formula  system  functional  remark  result
amorphous In-Zn-O with In:Zn = 5:1  O atom (bonded to 3 In; 2.85 Å from the defect) at an O vacancy holding one H (charge +1; as H on metal; the missing O was bonded to 4 In; nearest metals In at 2.0 Å, In at 2.3 Å, In at 2.5 Å, In at 2.9 Å and Zn at 3.4 Å)  HSE06 on r2SCAN geometries  such values missed their lab check; a learned potential made the glass  electric quadrupole coupling constant C_Q of the O-17 nucleus 3.78 MHz
amorphous Ga-Zn-O with Ga:Zn = 2:1  O atom (bonded to 2 Ga and 1 Zn; 2.75 Å from the defect) at interstitial H (charge -1; as H on metal; nearest metals Ga at 1.7 Å, Zn at 1.8 Å, Ga at 2.2 Å, Zn at 3.0 Å and Ga at 3.1 Å)  HSE06 on r2SCAN geometries  such values missed their lab check; a learned potential made the glass; usually not the lowest form at this charge  electric quadrupole coupling constant C_Q of the O-17 nucleus 3.65 MHz
amorphous form of In2O3  O atom (bonded to 4 In; 3.13 Å from the defect) (the higher in coupling of 2 such) at interstitial H (charge -1; as a hydroxyl; nearest metals In at 2.5 Å, In at 2.6 Å, In at 2.7 Å, In at 2.9 Å and In at 3.0 Å)  DFT (r2SCAN)  such values missed their lab check; a learned potential made the glass; it may ionize in a larger cell; metals trap two of the electrons, and in HSE06 such forms are almost never as stable as charge +1  electric quadrupole coupling constant C_Q of the O-17 nucleus -1.52 MHz; asymmetry parameter of the nuclear quadrupole interaction 0.80
amorphous In-Ga-O with In:Ga = 1:1  O atom (bonded to 2 In and 2 Ga; to 1 In and 2 Ga without the defect; 2.90 Å from the defect) at interstitial H (charge -1; as a hydroxyl; nearest metals Ga at 2.4 Å, Ga at 2.6 Å, Ga at 2.6 Å, In at 2.7 Å and In at 3.4 Å)  HSE06 on r2SCAN geometries  such values missed their lab check; a learned potential made the glass; metals trap two of the electrons, and in HSE06 such forms are almost never as stable as charge +1  electric quadrupole coupling constant C_Q of the O-17 nucleus -3.37 MHz
amorphous Ga-Zn-O with Ga:Zn = 5:1  O atom (bonded to 3 Ga; 2.84 Å from the defect) at interstitial H (charge -1; as H on metal; nearest metals Ga at 1.6 Å, Zn at 2.2 Å, Zn at 2.8 Å, Ga at 2.9 Å and Ga at 3.0 Å)  LAK on r2SCAN geometries  such values missed their lab check; a learned potential made the glass; usually not the lowest form at this charge  electric quadrupole coupling constant C_Q of the O-17 nucleus 5.67 MHz
amorphous In-Ga-Zn oxide (In:Ga:Zn = 1:3:6)  O atom (bonded to 4 Zn; 2.19 Å from the defect) at an O vacancy with one H 3.6 Å away (charge -1; as H on metal; the missing O was bonded to 4 Zn; the metals nearest to the vacant site are Zn at 1.6 Å, In at 1.6 Å, Zn at 1.9 Å, Zn at 3.3 Å and Zn at 3.5 Å)  HSE06 on r2SCAN geometries  such values missed their lab check; a learned potential made the glass; metals trap two of the electrons, and in HSE06 such forms are almost never as stable as charge +1  electric quadrupole coupling constant C_Q of the O-17 nucleus 4.13 MHz
amorphous In-Ga-Zn-O (In:Ga:Zn = 5:1:6)  O atom (bonded to 2 In and 2 Zn; 2.66 Å from the defect) at interstitial H (charge -1; as H on metal; nearest metals Zn at 1.6 Å, In at 2.6 Å, Zn at 2.7 Å, Ga at 3.1 Å and Zn at 3.1 Å)  DFT (r2SCAN)  such values missed their lab check; a learned potential made the glass; usually not the lowest form at this charge; includes a lasting rearrangement of the glass  electric quadrupole coupling constant C_Q of the O-17 nucleus 5.56 MHz; asymmetry parameter of the nuclear quadrupole interaction 0.17
amorphous Ga2O3  O atom (bonded to 3 Ga; 1.86 Å from the defect) at interstitial H (charge -1; as a hydroxyl; nearest metals Ga at 2.5 Å, Ga at 2.5 Å, Ga at 2.7 Å, Ga at 2.9 Å and Ga at 3.1 Å)  DFT (r2SCAN)  such values missed their lab check; a learned potential made the glass; metals trap two of the electrons; the sign means little, as η is near 1  electric quadrupole coupling constant C_Q of the O-17 nucleus 2.31 MHz; asymmetry parameter of the nuclear quadrupole interaction 0.96
amorphous Ga-Zn-O with Ga:Zn = 1:2  O atom (bonded to 2 Ga and 1 Zn; 3.98 Å from the defect) at an O vacancy (charge +2; the missing O was bonded to 2 Ga and 1 Zn; nearest metals Zn at 2.8 Å, Ga at 2.9 Å, Ga at 3.0 Å, Zn at 3.0 Å and Ga at 3.3 Å)  LAK on r2SCAN geometries  such values missed their lab check; a learned potential made the glass; includes a lasting rearrangement of the glass  electric quadrupole coupling constant C_Q of the O-17 nucleus 5.34 MHz
amorphous In-Ga-O with In:Ga = 1:2  O atom (bonded to 2 In and 1 Ga; 3.99 Å from the defect) at an O vacancy (charge +2; the missing O was bonded to 2 In and 1 Ga; nearest metals Ga at 2.0 Å, In at 2.1 Å, In at 2.5 Å, In at 3.0 Å and In at 3.2 Å)  HSE06 on r2SCAN geometries  such values missed their lab check; a learned potential made the glass  electric quadrupole coupling constant C_Q of the O-17 nucleus 5.25 MHz
amorphous In-Ga oxide (In:Ga = 1:5)  O atom (bonded to 1 In and 3 Ga at 1.92 to 2.17 Å), defect-free, quenched sample 7  DFT (r2SCAN)  such values missed their lab check; a learned potential made the glass  electric quadrupole coupling constant C_Q of the O-17 nucleus 3.23 MHz; asymmetry parameter of the nuclear quadrupole interaction 0.67
amorphous In-Ga-Zn-O (In:Ga:Zn = 5:1:3)  O atom (bonded to 3 In and 1 Zn at 2.00 to 2.23 Å), quenched, defect-free, sample ID 6  HSE06 on r2SCAN geometries  such values missed their lab check; a learned potential made the glass; the sign means little, as η is near 1  electric quadrupole coupling constant C_Q of the O-17 nucleus 1.57 MHz
amorphous In-Ga-Zn-O (In:Ga:Zn = 2:3:1)  O atom (bonded to 1 In and 2 Ga; 3.82 Å from the defect) at an O vacancy (charge +2; the missing O was bonded to 1 In and 2 Ga; nearest metals In at 2.0 Å, Ga at 2.3 Å, Ga at 2.5 Å, Ga at 3.5 Å and Ga at 3.7 Å)  LAK on r2SCAN geometries  such values missed their lab check; a learned potential made the glass; includes a lasting rearrangement of the glass  electric quadrupole coupling constant C_Q of the O-17 nucleus 4.42 MHz
amorphous In-Zn-O with In:Zn = 1:5  O atom (bonded to 4 Zn; 3.86 Å from the defect) at an O vacancy holding two H (charge +2; as one H on metal and a hydroxyl; the missing O was bonded to 4 Zn; nearest metals Zn at 1.7 Å, Zn at 2.0 Å, Zn at 2.2 Å, Zn at 2.6 Å and In at 3.1 Å)  HSE06 on r2SCAN geometries  such values missed their lab check; a learned potential made the glass; includes a lasting rearrangement of the glass; the sign means little, as η is near 1  electric quadrupole coupling constant C_Q of the O-17 nucleus -2.17 MHz
amorphous In-Ga-Zn oxide (In:Ga:Zn = 3:2:1)  O atom (bonded to 2 In and 2 Ga; 3.97 Å from the defect) at interstitial H (charge -1; as a hydroxyl; nearest metals In at 2.5 Å, In at 2.6 Å, Ga at 2.6 Å, In at 2.6 Å and In at 2.8 Å)  LAK on r2SCAN geometries  such values missed their lab check; a learned potential made the glass; it may ionize in a larger cell; metals trap two of the electrons, and in HSE06 such forms are almost never as stable as charge +1  electric quadrupole coupling constant C_Q of the O-17 nucleus 2.14 MHz
amorphous In-Ga-O with In:Ga = 3:1  O atom (bonded to 3 In; 2.56 Å from the defect) at interstitial H (charge -1; as H on metal; nearest metals In at 1.8 Å, In at 1.9 Å, Ga at 2.8 Å, In at 3.1 Å and In at 3.4 Å)  HSE06 on r2SCAN geometries  such values missed their lab check; a learned potential made the glass; usually not the lowest form at this charge  electric quadrupole coupling constant C_Q of the O-17 nucleus 3.40 MHz
amorphous In-Zn-O with In:Zn = 1:3  O atom (bonded to 1 In and 4 Zn; to 1 In and 3 Zn without the defect; 3.64 Å from the defect) at an O vacancy holding one H (charge -1; as H on metal; the missing O was bonded to 2 In and 2 Zn; nearest metals Zn at 1.9 Å, In at 1.9 Å, Zn at 2.1 Å, In at 2.4 Å and Zn at 2.7 Å)  HSE06 on r2SCAN geometries  such values missed their lab check; a learned potential made the glass; it may ionize in a larger cell; metals trap two of the electrons, and in HSE06 such forms are almost never as stable as charge +1  electric quadrupole coupling constant C_Q of the O-17 nucleus 2.33 MHz
amorphous Ga-Zn-O with Ga:Zn = 1:1  O atom (bonded to 4 Zn; 2.90 Å from the defect) at an O vacancy holding one H (charge +1; as H on metal; the missing O was bonded to 2 Ga and 2 Zn; nearest metals Ga at 1.8 Å, Ga at 2.1 Å, Zn at 2.4 Å, Zn at 2.4 Å and Zn at 3.5 Å)  HSE06 on r2SCAN geometries  such values missed their lab check; a learned potential made the glass  electric quadrupole coupling constant C_Q of the O-17 nucleus 2.88 MHz
amorphous In-Ga-Zn oxide (In:Ga:Zn = 2:1:2)  O atom (bonded to 2 In and 2 Zn; to 2 In and 1 Zn without the defect; 3.06 Å from the defect) at an O vacancy holding one H (charge +1; as H on metal; the missing O was bonded to 1 In, 1 Ga and 1 Zn; nearest metals Ga at 1.7 Å, In at 2.3 Å, Zn at 2.4 Å, In at 3.3 Å and Zn at 3.3 Å)  DFT (r2SCAN)  such values missed their lab check; a learned potential made the glass  electric quadrupole coupling constant C_Q of the O-17 nucleus -2.12 MHz; asymmetry parameter of the nuclear quadrupole interaction 0.77
amorphous In-Ga-Zn-O (In:Ga:Zn = 1:4:1)  O atom (bonded to 3 Ga; 3.65 Å from the defect) at interstitial H (charge +1; as a hydroxyl; nearest metals Zn at 2.5 Å, Ga at 2.5 Å, Ga at 2.6 Å, Zn at 2.6 Å and Ga at 2.7 Å)  HSE06 on r2SCAN geometries  such values missed their lab check; a learned potential made the glass  electric quadrupole coupling constant C_Q of the O-17 nucleus 4.98 MHz
amorphous In-Ga-Zn-O (In:Ga:Zn = 1:2:1)  O atom (bonded to 1 In, 2 Ga and 1 Zn at 2.00 to 2.19 Å), quenched, defect-free, sample ID 5  DFT (r2SCAN)  such values missed their lab check; a learned potential made the glass  electric quadrupole coupling constant C_Q of the O-17 nucleus -1.61 MHz; asymmetry parameter of the nuclear quadrupole interaction 0.58
amorphous phase of InGaZnO4 (3 K/ps quench)  O atom (bonded to 2 In, 1 Ga and 1 Zn; 2.91 Å from the defect) at an O vacancy with one H 2.2 Å away (charge -1; as H on metal; the missing O was bonded to 2 Ga and 1 Zn; the metals nearest to the vacant site are Ga at 1.6 Å, Ga at 1.6 Å, Zn at 2.1 Å, Ga at 3.2 Å and Zn at 3.4 Å)  DFT (r2SCAN)  such values missed their lab check; a learned potential made the glass; metals trap two of the electrons, and in HSE06 such forms are almost never as stable as charge +1; the sign means little, as η is near 1  electric quadrupole coupling constant C_Q of the O-17 nucleus 2.37 MHz; asymmetry parameter of the nuclear quadrupole interaction 0.94
amorphous In-Ga-Zn-O (In:Ga:Zn = 2:1:3)  O atom (bonded to 2 In and 2 Zn; 2.62 Å from the defect) at interstitial H (charge +1; as a hydroxyl; nearest metals In at 2.6 Å, Ga at 2.6 Å, In at 2.7 Å, In at 3.1 Å and In at 3.2 Å)  LAK on r2SCAN geometries  such values missed their lab check; a learned potential made the glass; includes a lasting rearrangement of the glass  electric quadrupole coupling constant C_Q of the O-17 nucleus 2.80 MHz
amorphous In-Zn-O with In:Zn = 1:1  O atom (bonded to 2 In and 1 Zn at 1.88 to 2.10 Å), quenched, defect-free, sample ID 6  DFT (r2SCAN)  such values missed their lab check; a learned potential made the glass  electric quadrupole coupling constant C_Q of the O-17 nucleus 4.03 MHz; asymmetry parameter of the nuclear quadrupole interaction 0.73